Calculated properties

Within DFT-HSE06, Ti3Sn2S3Se7 (space group No. 156) (using the Hf3Sn2S3Se7 cell parameters) is found to have a calculated E_gap of 0.8 eV.
SrRh2Se6 (space group P-31m) was studied in HISS, where its calculated E_gap equals 0.0 eV.
C3H6NSb (space group No. 15) (1 GPa) was studied in DFT (LDA), where its calculated E_gap equals 3.4 eV.
TaW2S2Se4 (space group No. 156) (4 GPa) was studied in r²SCAN+D3(BJ), where its calculated E_gap equals 0.0 eV.
Within r²SCAN50, ScGa2YN4 (space group No. 25) is found to have a calculated E_gap of 5.2 eV.
C10H8Br2F2Sb2Ni (space group No. 2) was studied in DFT-HSE06 (remark: doubtful), where its calculated E_gap equals 0.3 eV.
BeZnGe2N4 (space group No. 40) was studied in DFT-HSE06, where its calculated E_gap equals 3.1 eV.
KU2Te6 (space group No. 71) was studied in PBEsol+SOC, where its calculated E_gap equals 0.0 eV.
MnHfF6 (space group Fm-3m) (spins parallel) was studied in DFT-HSE06, where its calculated E_gap equals 6.0 eV.
Mg2CdZnS4 (space group P3m1) (+2.4% biaxial strain in the (0001) plane) was studied in DFT-HSE06, where its calculated E_gap equals 3.0 eV.
Hg3S2Te (space group No. 186) (using the Cd3S2Te cell parameters) was studied in ωB97X, where its calculated E_gap equals 3.5 eV.
MnAlBSnO6 (space group No. 146) was studied in DFT-HSE06, where its calculated E_gap equals 2.7 eV.